Simulation summary

When (dimethylamino)trimethylsilane adsorbed on bare Cu(100) slab (1.01 nm² cell) is calculated with transition-state theory on rev-vdW-DF2//r²SCAN+rVV10 (remark: this method missed its lab check on desorption), the activation energy of non-dissociative desorption at 250 °C (Arrhenius) is 0.70 eV, the log10 of the rate coefficient for molecular desorption in s⁻¹ at 150 °C is 9.6, the log10 of the rate coefficient for molecular desorption in s⁻¹ at 250 °C is 11.2, the log10 of the rate coefficient for molecular desorption in s⁻¹ at 350 °C is 12.2 and the log10 of the rate coefficient for molecular desorption in s⁻¹ at 450 °C is 13.0.
When bis(ethylcyclopentadienyl)ruthenium adsorbed on a full inhibitor layer of diethyl disulfide (bound by Et2S2 → 2 C2H5S*; 2.5 per nm²), less one molecule per cell, on bare Ru(0001) slab (1.57 nm² cell) is calculated with transition-state theory on r²SCAN+rVV10 (remark: not checked against measurements; with estimated vibrations), the activation energy of non-dissociative desorption at 250 °C (Arrhenius) is 1.20 eV, the log10 of the pre-exponential for desorption of the adsorbed molecule without reaction, in s⁻¹, at 250 °C is 18.2, the log10 of the rate coefficient for molecular desorption in s⁻¹ at 150 °C is 4.0, the log10 of the rate coefficient for molecular desorption in s⁻¹ at 250 °C is 6.7 and the log10 of the rate coefficient for molecular desorption in s⁻¹ at 350 °C is 8.6.
We ran transition-state theory on optB88-vdW//r²SCAN+rVV10 on acetic acid adsorbed on clean TiN (100) facet (1.16 nm² cell) (remark: not checked against measurements; its electronic state is in doubt) and found that its activation energy of non-dissociative desorption at 250 °C (Arrhenius) is 1.07 eV, its log10 of the rate coefficient for molecular desorption in s⁻¹ at 150 °C is 4.4, its log10 of the rate coefficient for molecular desorption in s⁻¹ at 250 °C is 6.8, its log10 of the rate coefficient for molecular desorption in s⁻¹ at 350 °C is 8.5 and its log10 of the rate coefficient for molecular desorption in s⁻¹ at 450 °C is 9.6.
We ran transition-state theory on rev-vdW-DF2//r²SCAN+rVV10 on (cyclopentadienyl)tris(dimethylamido)hafnium adsorbed on a full inhibitor layer of butanoic acid (bound by nPrCOOH + OH* → C4H7O2* + H2O; 5.0 per nm²), less one molecule per cell, on amorphous HfO<sub>2</sub> with 6.7×10¹⁴ OH/cm² (1.19 nm² cell) (remark: not checked against measurements; one patch of a glass that a learned potential made; with estimated vibrations) and found that its activation energy of non-dissociative desorption at 250 °C (Arrhenius) is 0.69 eV, its log10 of the rate coefficient for molecular desorption in s⁻¹ at 150 °C is 10.8 and its log10 of the rate coefficient for molecular desorption in s⁻¹ at 250 °C is 12.4.
When tricarbonyl(trimethylenemethane)ruthenium adsorbed on a full inhibitor layer of acetic acid (bound by AcOH + OH* → C2H3O2* + H2O; 4.5 per nm²) on monoclinic ZrO<sub>2</sub>(-111), hydroxylated (4.5 bridging OH per nm²) (1.33 nm² cell) is calculated with transition-state theory on HSE06-D3(BJ)//r²SCAN+rVV10 (remark: not checked against measurements; with estimated vibrations), the activation energy of non-dissociative desorption at 250 °C (Arrhenius) is 0.72 eV, the log10 of the rate coefficient for molecular desorption in s⁻¹ at 150 °C is 9.2, the log10 of the rate coefficient for molecular desorption in s⁻¹ at 250 °C is 10.9 and the log10 of the rate coefficient for molecular desorption in s⁻¹ at 350 °C is 12.0.
We ran transition-state theory on HSE06-D3(BJ)//r²SCAN+rVV10 on (1-ethyl-1,4-cyclohexadiene)(ethylbenzene)ruthenium adsorbed on a full inhibitor layer of acetic acid (bound by AcOH + OH* → C2H3O2* + H2O; 0.7 per nm²) on methylated amorphous SiO2 (a model of SiOCH), with 2.8 Si-CH3 and 1.4 OH per nm² (1.45 nm² cell) (remark: not checked against measurements; crowded by its periodic images; one patch of a glass that a learned potential made; the slab may have a lower form; with estimated vibrations) and found that its activation energy of non-dissociative desorption at 250 °C (Arrhenius) is 0.80 eV, its log10 of the rate coefficient for molecular desorption in s⁻¹ at 150 °C is 9.5, its log10 of the rate coefficient for molecular desorption in s⁻¹ at 250 °C is 11.4 and its log10 of the rate coefficient for molecular desorption in s⁻¹ at 350 °C is 12.6.
We ran transition-state theory on HSE06-D3(BJ)//r²SCAN+rVV10 on Mo(CO)6 adsorbed on a full inhibitor layer of 1,2,4-triazole (bound by triazole + OH* → C2H2N3* + H2O; 2.7 per nm²), less one molecule per cell, on amorphous Al2O3 with 7.2 OH per nm² (1.11 nm² cell) (remark: not checked against measurements; one patch of a glass that a learned potential made; the slab has a lower form; with estimated vibrations) and found that its activation energy of non-dissociative desorption at 250 °C (Arrhenius) is 0.56 eV, its log10 of the rate coefficient for molecular desorption in s⁻¹ at 150 °C is 9.8, its log10 of the rate coefficient for molecular desorption in s⁻¹ at 250 °C is 11.1 and its log10 of the rate coefficient for molecular desorption in s⁻¹ at 350 °C is 11.9.
We ran transition-state theory on ωB97M-V//r²SCAN+rVV10 on tetrakis(dimethylamido)hafnium adsorbed on a full inhibitor layer of bis(dimethylamino)dimethylsilane (bound by SiMe2(NMe2)2 + 2 H* → SiC4H13N* + C2H7N; 2.0 per nm²) on W native oxide, modeled as a-WO<sub>3</sub> with 4.1 OH/nm² (1.46 nm² cell) (remark: not checked against measurements; one patch of a glass that a learned potential made; other bonds change too; with estimated vibrations) and found that its activation energy of non-dissociative desorption at 250 °C (Arrhenius) is 0.74 eV, its log10 of the rate coefficient for molecular desorption in s⁻¹ at 150 °C is 10.3, its log10 of the rate coefficient for molecular desorption in s⁻¹ at 250 °C is 12.0 and its log10 of the rate coefficient for molecular desorption in s⁻¹ at 350 °C is 13.1.
We ran transition-state theory on optB88-vdW//r²SCAN+rVV10 on pyridine adsorbed on model native oxide of Cu: Cu<sub>2</sub>O(100), bridging OH coverage 5.6 per nm² (1.43 nm² cell) (remark: not checked against measurements) and found that its activation energy of non-dissociative desorption at 250 °C (Arrhenius) is 0.67 eV, its log10 of the rate coefficient for molecular desorption in s⁻¹ at 150 °C is 8.2, its log10 of the rate coefficient for molecular desorption in s⁻¹ at 250 °C is 9.8, its log10 of the rate coefficient for molecular desorption in s⁻¹ at 350 °C is 10.8 and its log10 of the rate coefficient for molecular desorption in s⁻¹ at 450 °C is 11.5.
When tetraisopropoxohafnium adsorbed on amorphous Ta2O5 with 4.7 OH per nm² (1.27 nm² cell) is calculated with transition-state theory on HSE06-D3(BJ)//r²SCAN+rVV10 (remark: not checked against measurements; one patch of a glass that a learned potential made; the adsorbed molecule has a nearly broken bond; the slab has a lower form), the activation energy of non-dissociative desorption at 250 °C (Arrhenius) is 2.73 eV, the log10 of the rate coefficient for molecular desorption in s⁻¹ at 150 °C is -7.5, the log10 of the rate coefficient for molecular desorption in s⁻¹ at 250 °C is -1.3, the log10 of the rate coefficient for molecular desorption in s⁻¹ at 350 °C is 2.9 and the log10 of the rate coefficient for molecular desorption in s⁻¹ at 450 °C is 5.9.
When (cyclopentadienyl)tris(dimethylamido)hafnium adsorbed on bare W(110) slab (1.13 nm² cell) is calculated with transition-state theory on r²SCAN+rVV10 (remark: crowded by its periodic images; the adsorbed molecule has a nearly broken bond), the activation energy of non-dissociative desorption at 250 °C (Arrhenius) is 4.24 eV, the log10 of the pre-exponential for desorption of the adsorbed molecule without reaction, in s⁻¹, at 250 °C is 21.7, the log10 of the rate coefficient for molecular desorption in s⁻¹ at 150 °C is -28.9, the log10 of the rate coefficient for molecular desorption in s⁻¹ at 250 °C is -19.2, the log10 of the rate coefficient for molecular desorption in s⁻¹ at 350 °C is -12.6 and the log10 of the rate coefficient for molecular desorption in s⁻¹ at 450 °C is -7.9.
When HfCl4 adsorbed on a full inhibitor layer of (dimethylamino)trimethylsilane (bound by SiMe3(NMe2) → SiC5H14N* + ½ H2; 2.0 per nm²) on bare Co(0001) slab (1.47 nm² cell) is calculated with transition-state theory on r²SCAN+rVV10 (remark: not checked against measurements; it binds more strongly between the inhibitors; with estimated vibrations), the activation energy of non-dissociative desorption at 250 °C (Arrhenius) is 0.52 eV, the log10 of the pre-exponential for desorption of the adsorbed molecule without reaction, in s⁻¹, at 250 °C is 16.5, the log10 of the rate coefficient for molecular desorption in s⁻¹ at 150 °C is 10.3, the log10 of the rate coefficient for molecular desorption in s⁻¹ at 250 °C is 11.5 and the log10 of the rate coefficient for molecular desorption in s⁻¹ at 350 °C is 12.3.
We ran transition-state theory on r²SCAN+rVV10 on tricarbonyl(1,3-cyclohexadiene)ruthenium adsorbed on a-Si<sub>3</sub>N<sub>4</sub> with an areal density of 4.3 per nm² for NH<sub>2</sub> and 4.3 per nm² for NH (1.16 nm² cell) (remark: not checked against measurements; one patch of a glass that a learned potential made; the slab has a lower form) and found that its activation energy of non-dissociative desorption at 250 °C (Arrhenius) is 0.69 eV, its log10 of the pre-exponential for desorption of the adsorbed molecule without reaction, in s⁻¹, at 250 °C is 17.8, its log10 of the rate coefficient for molecular desorption in s⁻¹ at 150 °C is 9.5, its log10 of the rate coefficient for molecular desorption in s⁻¹ at 250 °C is 11.1, its log10 of the rate coefficient for molecular desorption in s⁻¹ at 350 °C is 12.2 and its log10 of the rate coefficient for molecular desorption in s⁻¹ at 450 °C is 12.9.
We ran transition-state theory on rev-vdW-DF2//r²SCAN+rVV10 on AsH3 adsorbed on bare Si(100), with buckled dimers (p(2×2)) (1.18 nm² cell) (remark: this method missed its lab check on desorption) and found that its activation energy of non-dissociative desorption at 250 °C (Arrhenius) is 0.73 eV, its log10 of the rate coefficient for molecular desorption in s⁻¹ at 150 °C is 6.8, its log10 of the rate coefficient for molecular desorption in s⁻¹ at 250 °C is 8.5, its log10 of the rate coefficient for molecular desorption in s⁻¹ at 350 °C is 9.6 and its log10 of the rate coefficient for molecular desorption in s⁻¹ at 450 °C is 10.4.
We ran transition-state theory on r²SCAN+rVV10 on H2O adsorbed on a full inhibitor layer of aniline (bound by aniline + OH* → C6H6N* + H2O; 2.7 per nm²) on amorphous MoO<sub>3</sub>, OH coverage 4.1 nm⁻² (native MoOx model) (1.46 nm² cell) (remark: this method missed its lab check on layers' densities and losses; one patch of a glass that a learned potential made) and found that its activation energy of non-dissociative desorption at 250 °C (Arrhenius) is 0.52 eV, its log10 of the pre-exponential for desorption of the adsorbed molecule without reaction, in s⁻¹, at 250 °C is 16.4, its log10 of the rate coefficient for molecular desorption in s⁻¹ at 150 °C is 10.2, its log10 of the rate coefficient for molecular desorption in s⁻¹ at 250 °C is 11.4, its log10 of the rate coefficient for molecular desorption in s⁻¹ at 350 °C is 12.2 and its log10 of the rate coefficient for molecular desorption in s⁻¹ at 450 °C is 12.7.
When MoCl5 adsorbed on a full inhibitor layer of benzotriazole (bound by benzotriazole → C6H5N3*; 2.0 per nm²) on bare Mo(110) (1.54 nm² cell) is calculated with transition-state theory on rev-vdW-DF2//r²SCAN+rVV10 (remark: not checked against measurements; the inhibitors move aside, over an unknown barrier; with estimated vibrations), the activation energy of non-dissociative desorption at 400 °C (Arrhenius) is 3.00 eV, the log10 of the rate coefficient for molecular desorption in s⁻¹ at 250 °C is -10.9, the log10 of the rate coefficient for molecular desorption in s⁻¹ at 400 °C is -4.4 and the log10 of the rate coefficient for molecular desorption in s⁻¹ at 550 °C is -0.3.